Computed values

formula & space group & system & functional & remark & result \\
\hline
gas-phase dissociation ZnMe(OEt) → ZnMe + OEt & - & - & B2GP-PLYP-D3(BJ)//ωB97X-D3(BJ) & not checked against measurements; a structure keeps a stray imaginary mode & dissociation energy at 0 K 3.74 eV \\
amorphous indium gallium zinc oxide with an atomic ratio of In:Ga:Zn = 2:2:1 & - & Zn atom (neighbours O at 1.89, 1.93, 1.95 and 2.08 Å; nearest metal Zn at 3.10 Å; 2.47 Å from the defect) at interstitial H (charge +1; as a hydroxyl; nearest metals Zn at 2.5 Å, Zn at 2.6 Å, Ga at 2.7 Å, In at 2.7 Å and In at 2.9 Å) & HSE06 ΔSCF on r2SCAN geometries & not checked against measurements; a learned potential made the glass; without the cell's charged background, about 0.2 eV higher per unit of positive charge & ΔBE(Zn 2p) relative to the Zn mean in the defect-free film -0.29 eV \\
amorphous InGaZnO$_4$ & - & O atom (bonded to 2 Ga and 1 Zn; 2.48 Å from the defect) at interstitial H (charge -1; as a hydroxyl; nearest metals Ga at 2.3 Å, In at 2.4 Å, Ga at 2.4 Å, Ga at 2.6 Å and In at 3.0 Å) & LAK on r2SCAN geometries & such values missed their lab check; a learned potential made the glass; metals trap two of the electrons, and in HSE06 such forms are almost never as stable as charge +1; includes a lasting rearrangement of the glass; the sign means little, as η is near 1 & ¹⁷O quadrupole coupling C_Q (eQV_zz/h) -3.88 MHz \\
amorphous SiO$_2$ with a surface OH density of 4.1 nm⁻² & - & band of the antisymmetric C-H stretch of CH2 bonded to C and Si (mixed with the antisymmetric C-H stretch of CH2 bonded to two C; one mode per cell) at the reacting site after the step O-H* + Si(nPr)(OMe)3 → O-Si(nPr)(OMe)2* + MeOH, cell area 1.5 nm² & DFT-PBEsol & not checked against measurements; one small patch, and a learned potential made the glass; the product may have lower forms; rough, from few k-points & in-plane IR intensity per cell (x + y) 4.1 km/mol \\
reaction Ru(chd)* → Ru* + chd* on Al-terminated RuAl(100) & - & chd: 1,3-cyclohexadiene & harmonic transition-state theory on RPBE//rev-vdW-DF2 & only an estimate, as no saddle converged & log10 k$_f$(200 °C) in s⁻¹ -5.3; log10 k$_f$(300 °C) in s⁻¹ -2.2; log10 k$_f$(400 °C) in s⁻¹ -0.1; log₁₀(k_−1/s⁻¹), reverse step, per site with θ = 1 for each reacting adsorbate, T = 300 °C 5.8 \\
gaseous PtMe2(cod) & - & name: (1,5-cyclooctadiene)dimethylplatinum & ωB97X-D3(BJ) & - & Hirshfeld charge of the platinum atom 0.36 e; Hirshfeld partial charge on each Me ligand -0.20 e; Hirshfeld charge on the 1,5-cyclooctadiene ligand 0.05 e \\
first intermediate in the aqueous cleavage of the Si-Si bond of Si(OSiH3)(SiH3)(OH)-SiH3 (a cluster model of silicon with oxygen) by water & - & 3 further explicit waters, in pure water, associative path; at this point: adduct & B3LYP-D4/C-PCM & - & Si–Si_LG distance (LG: leaving group) 2.358 Å \\
H/Ge(100)-(2×1) at one H per dimer atom & - & reaction Ge-H* + SiH3Cl → Ge-SiH3* + HCl, at a gas pressure of 10 Pa, in a 1.28 nm² simulation cell & transition-state theory on rev-vdW-DF2//r2SCAN+rVV10 & this method missed its lab check on sticking probabilities; with estimated vibrations & log k (base 10, k in s⁻¹) for the surface reaction from the adsorbed state at 250 °C -1.6 \\
cubic LaB$_6$ & #221 & r2SCAN-relaxed structure & r2SCAN + Boltzmann transport with a constant relaxation time & this method missed its lab check on Hall coefficients for a constant mean free path & ordinary R$_H$ (295 K, B → 0) -3.67 ×10⁻¹⁰ m³/C \\
Ru(EtCp)2 adsorbed on bare θ-TaN(0001), ending in Ta & - & coverage 1.12 per nm², intact & rev-vdW-DF2 & the same calculation in r2SCAN+rVV10 missed its lab check; partly dissociated, with a bond stretched by over 18%; the surface is metastable, as it has a lower form; at best metastable, as a reacted form is lower in r2SCAN+rVV10 & adsorption energy E$_{ads}$ (negative = exothermic) -3.79 eV \\
HF on hydroxylated bixbyite In$_2$O$_3$(111) with 3.4 bridging OH per nm² & - & molecular adsorption, coverage 0.56 nm⁻² & ωB97M-V//r2SCAN+rVV10 & not checked against measurements; at best metastable, as a reacted form is lower in r2SCAN+rVV10 & adsorption energy E$_{ads}$ (negative = exothermic) -0.92 eV \\
bare Cu(111) slab & - & reaction [C2F3O2]* + Ru(tmm)(CO)3 → [C2F3O2]Ru(tmm)(CO)2* + CO (Ru(tmm)(CO)3 = tricarbonyl(trimethylenemethane)ruthenium) at a full inhibitor layer of CF3COOH (bound by CF3COOH → C2O2F3* + ½ H2; 6.1 per nm²), 1.48 nm² supercell & rev-vdW-DF2//r2SCAN+rVV10 & not checked against measurements; a higher saddle may lie on the way; a spectator ligand has slipped on or left its metal & transition-state level, with the zero of energy at the separated reactants 2.59 eV; activation barrier from the adsorbed state 2.85 eV \\
[Cr(NH$_3$)$_4$(H$_2$O)$_2$]³⁺ dissolved in water & - & octahedral structure, 2S + 1 = 4 & ωB97M-V/SMD//B3LYP-D4 with no outer waters & - & IAO net charge q(Cr) 1.52 e; average IAO charge per NH3 ligand 0.27 e; IAO group charge averaged over the water ligands 0.19 e; q$_{IAO}$(most positive H) 0.450 e; spin density condensed to the chromium atom 3.07 \\
bare β-Ga2O3(010) & - & surface Ga atom (bonded to 3 O, and to Cl of the adsorbate; 0.1 Å above the adsorbate-free surface's top heavy atom) beside the adsorbed product of the step MoO2Cl2 → MoO2Cl* + Cl*, coverage 0.73 per nm² & r2SCAN on r2SCAN+rVV10 geometries & the surface is metastable, as it has a lower form; the product may have lower forms & Bader charge on Ga in the ground state 1.80 e; final-state Bader charge of Ga, including the core-hole charge 2.16 e \\
gas-phase dissociative ionization e⁻ + MoCl2(NCMe) → MoCl2⁺ + MeCN + 2 e⁻ & - & NCMe: acetonitrile & CCSD(T)//ωB97X-D3(BJ) & not checked against measurements; some of this molecule's thresholds have a large triples correction & thermochemical threshold E$_{th}$(0 K) 10.34 eV \\
the gas-phase abstraction SiH3N(CH3)2 + CH3 → SiH3N(CH2)(CH3) + CH4 & - & - & ωB97X-D3(BJ) & - & ΔS$_r$(T = 298 K, P = 1 bar) 2.7 J/(mol K); ΔZPE of reaction 3.2 kJ mol⁻¹ \\